Calculated properties

Q: What does r2SCAN meta-GGA give for V₂Se₃ (space group C2/c, monoclinic)?
A: The occupation n_3d per V atom is 3.7, the centroid of the occupied V 3d PDOS (E_F = 0) is -2.00 eV, the occupation n_4p per Se atom is 4.6 and the centroid of the occupied Se 4p PDOS (E_F = 0) is -3.43 eV.

Q: What does r2SCAN meta-GGA give for A15 Nb₃Te?
A: The absorptive part of the interband relative permittivity at 0.5 eV is 34, the absorptive part of the interband relative permittivity at 0.75 eV is 27, the absorptive part of the interband relative permittivity at 1 eV is 32, the absorptive part of the interband relative permittivity at 1.25 eV is 40, the absorptive part of the interband relative permittivity at 1.5 eV is 40 and the absorptive part of the interband relative permittivity at 2 eV is 43.